First-principles data

cubic Y2O3, substitutional scandium impurity at the yttrium site (Sc_Y), lowest-energy configuration for each charge state; HSEsol (remark: not checked against measurements); (+1/0) charge transition level above the VBM 0.22 eV; pressure coefficient of the (+1/0) transition level relative to the valence band maximum -9 meV/GPa; shift per unit pressure of the (+1/0) trap depth measured from the conduction band edge, EC − ET 36 meV/GPa